Simulation summary

Compound  Space group  Theory  Remark  Formation energy per atom [eV per atom]
Tl3SbF6  R3  MS-PBEl  doubtful: it includes the strain energy of another functional's geometry  -1.87